With DFT-r2SCAN, we obtain for wurtz-kesterite SnZnLi2S4 a static dielectric constant κ of 7.4.